- gaseous MoCp2Me, name: bis(cyclopentadienyl)(methyl)molybdenum: PBE0-D3(BJ)//ωB97X-D3(BJ) (remark: not checked against measurements) first vertical ionization energy 5.84 eV, vertical electron affinity 0.41 eV, adiabatic EA 0.66 eV, E(neutral) − E(anion) at the anion's equilibrium geometry 0.77 eV